Simulation summary

amorphous Al2O3 with 7.2 OH per nm², reaction [C5H7O2]* + MoO2Cl2 → Cl* + [C5H7O2]MoO2Cl* at a full inhibitor layer of acetylacetone (enol) (bound by Hacac + OH* → C5H7O2* + H2O; 3.6 per nm²), 1.11 nm² cell by r2SCAN+rVV10 (remark: not checked against measurements; from a constrained structure, not a true saddle; one patch of a glass that a learned potential made; the slab has a lower form) → transition-state energy (relative to the separated reactants) 0.78 eV, activation barrier (from the adsorbed state) 1.20 eV
W (110), bare, reaction [C6H13S]* + HfCp(NMe2)3 → NMe2* + [C6H13S]Hf(C5H5)(NMe2)2 (HfCp(NMe2)3 = (cyclopentadienyl)tris(dimethylamido)hafnium) at a full inhibitor layer of hexanethiol (bound by HexSH → C6H13S* + ½ H2; 6.1 per nm²), less one molecule per cell,, 1.48 nm² surface unit cell by rev-vdW-DF2//r2SCAN+rVV10 (remark: not checked against measurements; from a constrained structure, not a true saddle; the reference layer relaxed to a lower form) → transition-state energy (relative to the separated reactants) 7.01 eV, activation barrier (from the adsorbed state) 7.69 eV
amorphous SiO2 with 4.1 OH per 100 Å² of surface, reaction O-H* + MoO2Cl2 → O-MoO2Cl* + HCl at a full inhibitor layer of 1,2,4-triazole (bound by triazole + OH* → C2H2N3* + H2O; 3.4 per nm²), 1.45 nm² surface unit cell by ωB97M-V//r2SCAN+rVV10 (remark: not checked against measurements; one patch of a glass that a learned potential made; the slab has a lower form) → transition-state energy (relative to the separated reactants) 1.40 eV, activation barrier (from the adsorbed state) 2.46 eV, reaction energy (from the separated reactants to the adsorbed products) 1.03 eV, reaction energy (from the separated reactants to the separated products) 0.63 eV
amorphous HfO2 with 6.7 OH per nm², reaction O-[C4H12NSi]* + Hf(OtBu)4 → O-Hf(OtBu)3* + [C4H12NSi]OtBu (Hf(OtBu)4 = tetrakis(tert-butoxo)hafnium) at a full inhibitor layer of bis(dimethylamino)dimethylsilane (bound by SiMe2(NMe2)2 + H* → SiC4H12N* + C2H7N; 1.7 per nm²), 1.19 nm² cell by HSE06-D3(BJ)//r2SCAN+rVV10 (remark: not checked against measurements; from a constrained structure, not a true saddle; one patch of a glass that a learned potential made) → transition-state energy (relative to the separated reactants) 1.39 eV
Ru (0001), bare, reaction [C4H9S]* + HfCp2Cl2 → Cl* + [C4H9S]Hf(C5H5)2Cl (HfCp2Cl2 = dichlorobis(cyclopentadienyl)hafnium) at a full inhibitor layer of butanethiol (bound by BuSH → C4H9S* + ½ H2; 5.7 per nm²), 1.57 nm² surface unit cell by rev-vdW-DF2//r2SCAN+rVV10 (remark: not checked against measurements; from a constrained structure, not a true saddle) → transition-state energy (relative to the separated reactants) 7.44 eV, activation barrier (from the adsorbed state) 7.94 eV
Cu2O(100) with 5.6 bridging OH/nm² (model of native copper oxide), reaction O-H* + Hf(NMe2)4 → O-Hf(NMe2)3* + HNMe2 (Hf(NMe2)4 = tetrakis(dimethylamido)hafnium) at a full inhibitor layer of 3-hexyne (bound by hexyne + H* → C6H11*; 2.8 per nm²), 1.43 nm² surface unit cell by HSE06-D3(BJ)//r2SCAN+rVV10 (remark: not checked against measurements) → transition-state energy (relative to the separated reactants) 1.52 eV, activation barrier (from the adsorbed state) 2.12 eV, reaction energy (from the separated reactants to the adsorbed products) 1.42 eV, reaction energy (from the separated reactants to the separated products) 0.58 eV
Cu (111), bare, reaction AlMe2(OiPr) → AlMe(OiPr)* + Me* (AlMe2(OiPr) = isopropoxodimethylaluminium) at a full inhibitor layer of acetylacetone (enol) (bound by Hacac → C5H7O2* + ½ H2; 2.7 per nm²), 1.48 nm² surface unit cell by r2SCAN+rVV10 (remark: not checked against measurements; the inhibitors move aside, over an unknown barrier; the top may be a constrained point on the way into the layer) → transition-state energy (relative to the separated reactants) -0.23 eV, shift of the transition-state energy by the inhibitor (inhibited less uninhibited surface, each at its best site) 1.01 eV
amorphous TiO2 with 4.1 OH per 100 Å² of surface, reaction O-H* + Ti(NMe2)4 → O-Ti(NMe2)3* + HNMe2 (Ti(NMe2)4 = tetrakis(dimethylamido)titanium) at a full inhibitor layer of aniline (bound by aniline + OH* → C6H6N* + H2O; 2.7 per nm²), less one molecule per cell,, 1.46 nm² surface unit cell by rev-vdW-DF2//r2SCAN+rVV10 (remark: not checked against measurements; one patch of a glass that a learned potential made) → transition-state energy (relative to the separated reactants) -0.53 eV, activation barrier (from the adsorbed state) 0.69 eV, reaction energy (from the separated reactants to the adsorbed products) -2.26 eV, reaction energy (from the separated reactants to the separated products) -1.99 eV